An atomically thin sheet of monoclinic CuNi₃I₈ (C2/m, no. 12) (2 layers) was studied in PBE+D3(BJ), where its WF equals 5.22 eV.

The (110) surface plane of cubic MgLaAuAl (F4̄3m, no. 216) (12.7 Å film) was studied in optB88-vdW, where its WF equals 3.68 eV.

The (010) surface of HfTiGe2 (Amm2) (3.8 Å film) was studied in DFT-LDA, where its WF equals 4.28 eV.

Within r2SCAN+rVV10, the (101) surface plane of tetragonal RuNiSi₄ (P4/mmm, no. 123) (15.9 Å film) is found to have a WF of 5.18 eV.

Within DFT (PBEsol), the (112̄0) surface plane of rhombohedral CuZnSe₂ (R3m, no. 160) (3.9 Å film) is found to have a WF of 5.76 eV.

Within WC, the (110) surface plane of tetragonal Ti₂AuCu (P4mm, no. 99) (6.8 Å film) is found to have a WF of 4.20 eV.

The (112̄0) surface plane of rhombohedral NbSiC₂ (R3m, no. 160) (9.6 Å film) was studied in DFT (PBEsol), where its WF equals 4.00 eV.

An atomically thin sheet of TaVSn₄S₂Se₁₀ was studied in DFT (PBE) (remark: doubtful), where its WF equals 5.67 eV.